Computed values

A F interstitial in Ba(BF4)2 (C2/m, no. 12) (growth conditions most conducive to defect formation) was studied in r²SCAN with HSE06 band edges, where its ΔE_f(q = +1) with the Fermi energy at the VBM equals 0.53 eV. A K interstitial in KNaS (Pnma, no. 62) (growth conditions most conducive to defect formation) was studied in r²SCAN with HSE06 band edges, where its ΔE_f(q = +1) with the Fermi energy at the VBM equals -0.94 eV. A Si-on-Mg antisite defect in wadsleyite (Mg2SiO4) (Wyckoff position 8g (0.25, 0.63, 0.25), chemical potential limit giving the lowest defect formation energy) was studied in r²SCAN with HSE06 band edges (remark: further charges may be stable), where its ΔE_f(q = +2) with the Fermi energy at the VBM equals -5.50 eV, its ΔE_f(q = +1) with the Fermi energy at the VBM equals -0.63 eV and its ΔE_f(q = 0) with the Fermi energy at the VBM equals 4.04 eV. Sn on the Bi site in RbBiCr4O14 (P2_1/c, no. 14) (in equilibrium with the host's decomposition products) was studied in r²SCAN with HSE06 band edges, where its ΔE_f(q = +1) with the Fermi energy at the VBM equals -0.73 eV.